formula; space group; case; method; remark; result
RuRh₄Ga₅; P4/mmm; -; optB88-vdW; -; average DOS within approximately ±0.2 eV of the Fermi level 0.281 states/eV per atom
ScAu₅; P4/mmm; -; DFT (PBEsol); -; "average DOS within approximately ±0.2 eV of the Fermi level 0.383 states/eV per atom; Drude plasma energy ħω_p averaged over directions 5.324 eV; ω_p (basal plane) 5.686 eV; intraband plasma energy for polarisation parallel to the c axis 4.515 eV; mean ρ_0 × λ over crystal directions 12.72 10⁻¹⁶ Ω m²; basal-plane ρλ 11.91 10⁻¹⁶ Ω m²"
AuAgIn₄; P2/m; in the AuAgSn₄ lattice; r2SCAN meta-GGA; -; average DOS within approximately ±0.2 eV of the Fermi level 0.374 states/eV per atom
TiZrBi; I4/mmm; -; WC; -; average DOS within approximately ±0.2 eV of the Fermi level 1.133 states/eV per atom
W₂CoIr₃; R-3m; -; PBEsol+SOC; not the ground state; "average DOS within approximately ±0.2 eV of the Fermi level 1.274 states/eV per atom; maximum site-projected spin moment 0.758 Bohr magnetons; magnitude of the largest atomic orbital magnetic moment 0.125 Bohr magnetons"
HfZrIn; P4/nmm; -; DFT-LDA; -; average DOS within approximately ±0.2 eV of the Fermi level 0.932 states/eV per atom
B19 VPt; Pmma; ε = +4.5% along [001], all other strain components zero; r2SCAN meta-GGA; -; "average DOS within approximately ±0.2 eV of the Fermi level 1.057 states/eV per atom; average v_F 3.100 10⁵ m/s; E(ε) − E(0) 32.89 meV atom⁻¹; applied uniaxial stress (σ > 0 for tension) 15.55 GPa"
Ti3RhCo2; P4/mmm; -; HSE06 hybrid DFT; -; "average DOS within approximately ±0.2 eV of the Fermi level 0.462 states/eV per atom; degree of spin polarisation around E_F 53.83 %; maximum site-projected spin moment 1.817 Bohr magnetons"
CrRh₄; I4/m; -; AM05+SOC; -; "average DOS within approximately ±0.2 eV of the Fermi level 1.130 states/eV per atom; maximum site-projected spin moment 1.916 Bohr magnetons; magnitude of the largest atomic orbital magnetic moment 0.017 Bohr magnetons"
titanium monophosphide (TiP); R3m; -; r²SCAN-L; -; "average DOS within approximately ±0.2 eV of the Fermi level 0.384 states/eV per atom; average v_F 2.541 10⁵ m/s"
CaYCuSi; F-43m; -; HSE06 hybrid DFT; -; "average DOS within approximately ±0.2 eV of the Fermi level 0.356 states/eV per atom; average v_F 5.260 10⁵ m/s; G_VRH 40.68 GPa; polycrystalline Young's modulus (Hill) 100.2 GPa; elastic modulus C11 108.7 GPa; elastic modulus C12 38.93 GPa"
SrAg; R-3m; -; HSE06 hybrid DFT; -; "average DOS within approximately ±0.2 eV of the Fermi level 0.489 states/eV per atom; average v_F 6.657 10⁵ m/s"
Hf2VTiN4; Pmm2; -; optB86b-vdW; -; "average DOS within approximately ±0.2 eV of the Fermi level 0.486 states/eV per atom; degree of spin polarisation around E_F 19.33 %; maximum site-projected spin moment 0.862 Bohr magnetons"
Ta₅Au; Cmmm; -; r2SCAN meta-GGA; -; average DOS within approximately ±0.2 eV of the Fermi level 0.829 states/eV per atom
Au3InSb2; I4/mmm; +1.8% shear strain between [100] and [001]; r2SCAN meta-GGA; -; "average DOS within approximately ±0.2 eV of the Fermi level 0.389 states/eV per atom; E(ε) − E(0) 0.184 meV atom⁻¹; shearing stress 0.141 GPa"
BaPd₂Zn; R-3m; -; r2SCAN meta-GGA; -; "average DOS within approximately ±0.2 eV of the Fermi level 0.379 states/eV per atom; average v_F 6.689 10⁵ m/s; Drude plasma energy ħω_p averaged over directions 4.824 eV; ω_p (basal plane) 5.439 eV; mean ρ_0 × λ over crystal directions 16.37 10⁻¹⁶ Ω m²; basal-plane ρλ 13.35 10⁻¹⁶ Ω m²"